- hydroxylated wz-ZnO(0001) (5.6 μ-OH nm⁻²), surface Zn atom (bonded to 4 O; 1.3 Å below the adsorbate-free surface's top heavy atom; one of 2 alike) beside reacted acetylacetone (enol) (split into C5H7O2 (on Zn) and H (on O)), coverage 0.92 per nm²: r2SCAN ΔSCF on r2SCAN+rVV10 geometries (remark: the slab has an unscreened polarization field; the slab's own field lowers the top's lines by roughly 0.2 eV against the substrate's; other products may be lower) Zn 2p3/2 chemical shift referenced to the substrate's own Zn 2p3/2 line 0.45 eV, initial-state contribution to the Zn 2p3/2 core-level shift relative to the substrate peak 0.27 eV
- bare a-InGaZnO4, surface Zn atom (bonded to 3 O, and to C of the adsorbate; 1.0 Å below the adsorbate-free surface's top heavy atom) beside intact adsorbed AlEt3, coverage 0.86 per nm²: HSE06 ΔSCF on r2SCAN+rVV10 geometries (remark: its lab check passed, but had no case like this; one small patch, and a learned potential made the glass; at best metastable, as a reacted form is lower) Zn 2p3/2 chemical shift referenced to the substrate's own Zn 2p3/2 line 0.64 eV